Calculations on an O atom (bonded to 2 In and 1 Ga; 3.46 Å from the defect) at an O vacancy (charge 0; the missing O was bonded to 2 In and 1 Ga; nearest metals In at 1.7 Å, In at 2.3 Å, Ga at 2.4 Å, Ga at 3.1 Å and Zn at 3.5 Å) in amorphous indium gallium zinc oxide with an atomic ratio of In:Ga:Zn = 3:1:2 with DFT (r2SCAN) (remark: not checked against measurements; a learned potential made the glass; it may ionize in a larger cell; with the core hole its sign may differ) yield an initial-state O 1s binding-energy shift (relative to its element's mean in the defect-free film) of -0.05 eV and an initial-state O 1s binding-energy shift (relative to the same atom without the defect) of -0.12 eV.
With HSE06-D3(BJ)//r²SCAN+rVV10, we obtain for the ligand transfer F* + SiCl4 → Cl* + SiFCl3, which hands Cl to a top Zr atom (originally bonded to 6 F) on β-ZrF<sub>4</sub>(-111) surface (in-plane supercell area: 1.80 nm2) (remark: not checked against measurements) an adsorption energy before reaction (negative if bound) of -0.59 eV, a reaction energy (from the separated reactants to the separated products) of -0.24 eV, a reaction energy (from the separated reactants to the adsorbed products, before desorption) of -0.69 eV and a desorption energy of the gaseous product of 0.45 eV.
Calculations on hydroxylated anatase TiO2(001), with 4.7 terminal OH per nm², after adsorbing 4.7 HCl per nm² (1.28 nm² cell) with r²SCAN+rVV10 (remark: from a provisional projection) yield a mean H-O ICOHP (added H bonded to 1 O) of -8.91 eV and a mean H-O bond order ICOBI (added H bonded to 1 O) of 0.71.
Calculations on an extra Ga atom in phosphosilicate glass with one P to eight Si (charge 0, mean over cells' lowest sites) with DFT (r2SCAN) (remark: not checked against measurements; the glass is a bond-switching model) yield a solution energy (against bulk Ga) of 2.18 eV and a solution energy (against a free Ga atom) of -0.66 eV.
With transition-state theory on r²SCAN+rVV10, we obtain for the reaction CH3* + H* → CH4(g) (recombinative desorption) at neighbouring atoms of two dimers in one row (Si-CH3 and Ge-H) on otherwise clean Si(001)-2×1 (2.36 nm² cell) (remark: this method missed its lab check on barriers) a log10 of the rate constant of crossing the barrier in s⁻¹ (400 °C) of -5.8, a log10 of the rate constant of crossing the barrier in s⁻¹ (600 °C) of -1.5, a log10 of the rate constant of crossing the barrier in s⁻¹ (800 °C) of 1.3 and a log10 of the rate constant of crossing the barrier in s⁻¹ (1000 °C) of 3.1.
With PBE0-D3(BJ) on r²SCAN+rVV10 geometries, we obtain for the reaction Si-O + H2 → Si-H + H-O of one molecule with one Si-O bond in Si<sub>2</sub>N<sub>2</sub>O glass (averaged over 3 representative bonds) (remark: barely checked against measurements; a learned potential made the glass; probably about 0.2 eV too low, to judge by coupled cluster on molecules; at some sites the attacked bond doesn't fully break) a transition-state energy (relative to the free gas and the empty glass) of 2.83 eV and an activation barrier (from the molecule's lowest state beside the bond) of 2.73 eV.
With r²SCAN+rVV10//rev-vdW-DF2, we obtain for IrCl(CO) adsorbed on Ir(111) precovered with 3.9 CO per nm² (1.03 nm² cell) (remark: the same calculation in rev-vdW-DF2 missed its lab check on clean surfaces) a formation energy (against Ir(s), CH4(g), H2O(g), HCl(g) and H2(g)) of 1.20 eV and a change in adsorption energy from the clean surface (positive if weaker) of 0.34 eV.
Calculations on Au interstitial in a-Ta<sub>2</sub>N (optimized from starting points in the largest free-volume pockets, avg. over sites) with RPBE on r²SCAN geometries (remark: not checked against measurements; a learned potential made the glass; the glass settled further at some sites) yield a solution energy (against bulk Au) of 0.26 eV.
With optB88-vdW//rev-vdW-DF2, we obtain for NH<sub>2</sub> on Si-terminated t-WSi<sub>2</sub>(112) (periodic surface cell of 1.24 square nanometres) (remark: not checked against measurements) a mean formation energy per adsorbate (0.8 per nm², against NH3(g) and H2(g)) of -1.11 eV.
With DFT (r2SCAN), we obtain for an O vacancy near the interface of amorphous HfO2 on amorphous In2O3 (6.5 Å into the amorphous In2O3 from interface 2, total charge 0, reaction: the O vacancy + H2 → 2 H on its cations) (remark: one path at one site in one model; not checked against measurements) an energy of the initial state relative to the neutral site alone and H2 in the gas of 1.00 eV, an energy of the transition state relative to the neutral site alone and H2 in the gas of 1.47 eV and an energy of the final state relative to the neutral site alone and H2 in the gas of 0.70 eV.
With transition-state theory on r²SCAN+rVV10, we obtain for the reaction BH3(g) → BH2* + H* (dissociative adsorption; BH2 goes to the Sn atom and H to the Si atom) at the two atoms of one dimer (bare Si and bare Sn) on bare silicon (001) wafer surface, 2×1 reconstructed (2.36 nm² simulation cell) (remark: this method missed its lab check on barriers) a log10 of the rate constant of crossing the barrier in s⁻¹ (from the adsorbed state, 400 °C) of 11.6, a log10 of the rate constant of crossing the barrier in s⁻¹ (from the adsorbed state, 600 °C) of 11.9, a log10 of the rate constant of crossing the barrier in s⁻¹ (from the adsorbed state, 800 °C) of 12.2 and a log10 of the rate constant of crossing the barrier in s⁻¹ (from the adsorbed state, 1000 °C) of 12.3.
With r²SCAN with semicore states, we obtain for an O atom (bonded to 1 In, 1 Ga and 1 Zn at 1.89 to 2.20 Å) in amorphous indium gallium zinc oxide with an atomic ratio of In:Ga:Zn = 2:2:1 (sample 2, generated by quenching, no defect introduced) (remark: such values missed their lab check; a learned potential made the glass) a quadrupole coupling C_Q of ¹⁷O of 3.81 MHz.
Calculations on Pt migration by the vacancy mechanism in TiAl3 [I4/mmm] (on Al's site, paired with a vacancy of Al) with DFT (r2SCAN) yield a Bader charge of Pt (at the transition state) of -2.94 e, a magnetic moment of Pt (at the transition state) of 0.0 μB, a relaxation volume (at the transition state) of -1.4 Å³, a shortest Pt-Al distance (at the transition state) of 2.55 Å and a shortest Pt-Ti distance (at the transition state) of 2.75 Å.
With r²SCAN+rVV10, we obtain for a free-standing (-111) film of 5 cation layers cut from monoclinic (P21/c) Hf0.5Zr0.5O2 (Hf and Zr in alternate planes, at +3% biaxial strain, bare) (remark: not checked against measurements) a mean bond length in cation layer 1 (counted from the surface, mean of both faces) of 2.131 Å, a mean bond length in cation layer 2 (counted from the surface, mean of both faces) of 2.149 Å and a mean bond length in cation layer 3 (counted from the surface, mean of both faces) of 2.148 Å.
With RPBE//rev-vdW-DF2, we obtain for the elementary step Al(CH<sub>3</sub>)<sub>3</sub>Cl* + Ir(CO)<sub>3</sub>* → Ir(CH<sub>3</sub>)(CO)<sub>3</sub>* + Al(CH<sub>3</sub>)<sub>2</sub>Cl* on Al/Ir-terminated IrAl(110) (remark: only an estimate, as no saddle converged) an activation barrier from the separately adsorbed reactants of 1.46 eV.
Calculations on [Fe(CH<sub>2</sub>O<sub>2</sub>)(OH)(H<sub>2</sub>O)<sub>4</sub>]2+ in water (octahedral, sextet, ligand bound by 1 carboxyl O, protonated at carboxyl O; ligand, in any protonation state: formate) with ωB97M-V/SMD//B3LYP-D4 with no outer waters yield an intrinsic atomic orbital charge on Fe of 1.94 e, an intrinsic atomic orbital charge on the formate ligand of 0.02 e, a mean intrinsic atomic orbital charge per water ligand of 0.13 e, an intrinsic atomic orbital charge on the hydroxide ligand of -0.49 e, an intrinsic atomic orbital charge on the most positive H of 0.451 e and a spin population on Fe of 4.34.
With r²SCAN+rVV10, we obtain for polar orthorhombic (Pca21) ZrO<sub>2</sub> with Pb on 6.25% of the cation sites and compensating vacancies on 3.12% of the O sites (unstressed, one Zr<sub>30</sub>Pb<sub>2</sub>O<sub>62</sub> SQS, +P to −P along the lowest unconstrained path located, 32 f.u. switched) a volume per cation site (at the transition state) of 33.87 Å³ and a computed band gap (at the transition state) of 3.25 eV.
Calculations on AgLuPb [P-62m] (r2SCAN-optimized geometry) with LAK yield a product ρλ of resistivity and mean free path (constant mean free path, along a) of 125 ×10⁻¹⁶ Ω m², a product ρλ of resistivity and mean free path (constant mean free path, along c) of 54.9 ×10⁻¹⁶ Ω m² and a product ρλ of resistivity and mean free path (constant mean free path, from the conductivity's mean over directions) of 87.5 ×10⁻¹⁶ Ω m².
Calculations on Si<sub>3</sub>Ge (space group P-4m2) in which B replaces 2.08% of the Ge atoms (2.5×10²⁰ cm⁻³) (ordered alloy phase, periodic dopants in the neutral charge state, undoped r2SCAN lattice vectors, spin-orbit effects omitted) with DFT (r2SCAN) (remark: the same calculation in HSE06 missed its lab check) yield an optical effective mass (undoped host with as many holes in rigid bands) of 0.317 m_e and a unscreened plasma energy (undoped host with as many holes in rigid bands) of 1.05 eV.
With HISS, we obtain for W_Ga with an additional F near the a-SiO<sub>2</sub>/a-InGaZnO<sub>4</sub> interface, model 2 (6.8 Å into the a-InGaZnO<sub>4</sub> from interface 1) (remark: one site in one model; includes a wider rearrangement of the stack; not checked against measurements) a passivation reaction energy (negative if exothermic) exchanging atoms with F2 molecules (Fermi level at mid-gap of amorphous InGaZnO4) of -2.31 eV and a passivation reaction energy (negative if exothermic) from HF, releasing 1/2 H2 (Fermi level at mid-gap of amorphous InGaZnO4) of 0.73 eV.
With DFT-PBEsol, we obtain for hcp zinc metal [P6<sub>3</sub>/mmc] (remark: not checked against measurements) a squared Drude plasma energy (along a) of 73.2 eV² and a squared Drude plasma energy (along c) of 110 eV².
With r²SCAN+rVV10, we obtain for one Ga atom on free-standing monolayer 1H-MoS2 with Nb in place of one Mo (remark: not checked against measurements) a barrier to pass through the sheet from where it lands of 6.16 eV.
Calculations on the formation of Al(N(CH<sub>3</sub>)<sub>2</sub>)3Cl* and Ti(CH<sub>3</sub>)Cl<sub>2</sub>* from Al(N(CH<sub>3</sub>)<sub>2</sub>)3* and Ti(CH<sub>3</sub>)Cl<sub>3</sub>* on the Al termination of γ-TiAl(110) with optB88-vdW//rev-vdW-DF2 (remark: the same calculation in rev-vdW-DF2 missed its lab check) yield an activation barrier from the separately adsorbed reactants of 1.08 eV.
Calculations on bis(acetylacetonato)dioxomolybdenum adsorbed on a full inhibitor layer of aniline (bound by aniline → C6H6N* + ½ H2; 2.6 per nm²), less one molecule per cell, on bare Mo(110) (1.54 nm² cell) with transition-state theory on r²SCAN+rVV10 (remark: not checked against measurements; with estimated vibrations) yield a Arrhenius activation energy of molecular desorption (250 °C) of 5.55 eV, a log10 of the prefactor of molecular desorption in s⁻¹ (250 °C) of 22.2, a log10 of the rate constant of molecular desorption in s⁻¹ (150 °C) of -43.9, a log10 of the rate constant of molecular desorption in s⁻¹ (250 °C) of -31.3 and a log10 of the rate constant of molecular desorption in s⁻¹ (350 °C) of -22.7.
With r²SCAN+rVV10, we obtain for wurtzite-structure ZnO with 16.7% of its cation sites occupied by Mg ((0001)-oriented film at 0% biaxial strain, single Zn<sub>40</sub>Mg<sub>8</sub>O<sub>48</sub> special quasirandom structure, monodomain) (remark: not checked against measurements) an elastic constant C11 of 209 GPa, an elastic constant C12 of 129 GPa, an elastic constant C13 of 114 GPa, an elastic constant C33 of 211 GPa and an elastic constant C44 of 39 GPa.
With harmonic transition-state theory on rev-vdW-DF2, we obtain for the reaction Al(C2H5)Cl* → Al(C2H5)* + Cl* on Al/Co-terminated CoAl(110) (remark: this method missed its lab check on barriers) a log10 of the forward rate constant in s⁻¹ (200 °C) of 11.0, a log10 of the forward rate constant in s⁻¹ (300 °C) of 11.2, a log10 of the forward rate constant in s⁻¹ (400 °C) of 11.3 and a log10 of the backward rate constant in s⁻¹ (300 °C, per site at unit coverages) of 9.5.
With rev-vdW-DF2, we obtain for AlH(iPr-amd) adsorbed on Al-terminated θ-CuAl2(001) (iPr-amd: N,N'-diisopropylacetamidinate) (remark: this method missed its lab check) a formation energy (against Al(s), CH4(g), NH3(g) and H2(g)) of 4.72 eV.
With LDA on r²SCAN+rVV10 geometries, we obtain for W_Nb at the 180° (11-20) DW in R3c-LiNbO<sub>3</sub> (on the Y wall with the defect in charge state +1 at (0, 0, 0) of the paraelectric parent's rhombohedral cell, one defect every 82 Å² of wall) (remark: not checked against measurements) a barrier for the same area of wall without the defect of 0.141 eV.
With rev-vdW-DF2//r²SCAN+rVV10, we obtain for bis(cyclopentadienyl)dimethylhafnium adsorbed on a full inhibitor layer of pyridine (bound by pyridine → pyridine*; 2.5 per nm²), less one molecule per cell, on clean Ru(0001) surface (1.57 nm² periodic slab model) (remark: not checked against measurements) a molecular adsorption energy (negative if bound) of -1.33 eV.
With DFT (r2SCAN), we obtain for layered hexagonal (held flat) AlN with B on 16.7% of the cation sites and Y on 16.7% of the cation sites (stress-free, one quasi-random Al32B8Y8N48 cell) (remark: not checked against measurements) an energy relative to the wurtzite phase of 264.7 meV per formula unit.
Calculations on an adlayer of NH on Co(0001) (0.85 nm² cell) with rev-vdW-DF2 (remark: not checked against measurements) yield a mean formation energy per adsorbate (1.2 per nm², against NH3(g) and H2(g)) of -0.36 eV, a mean formation energy per adsorbate (4.7 per nm², against NH3(g) and H2(g)) of -0.34 eV, a mean formation energy per adsorbate (7.1 per nm², against NH3(g) and H2(g)) of -0.28 eV, a mean formation energy per adsorbate (9.4 per nm², against NH3(g) and H2(g)) of -0.23 eV, a mean formation energy per adsorbate (11.8 per nm², against NH3(g) and H2(g)) of 0.01 eV and a mean formation energy per adsorbate (14.1 per nm², against NH3(g) and H2(g)) of 0.17 eV.
With scalar-relativistic r²SCAN, we obtain for a single gas-phase pair of neutral Ti and Se atoms (b = 0 trajectory on the lowest electronic state found, as a function of relative translational energy) (remark: not checked against measurements) a distance of closest approach (at 300 eV) of 0.782 Å, a distance of closest approach (at 1000 eV) of 0.540 Å and a distance of closest approach (at 3000 eV) of 0.3772 Å.